First-principles data

YSc2InN4 in R3m, -2.4% biaxial strain in the (0001) plane by GGA-PBEsol => hole mass (harmonic mean over directions) 0.402 m_e, energy relative to the unstrained cell 20.27 meV/atom, mean in-plane stress, positive in tension -11.21 GPa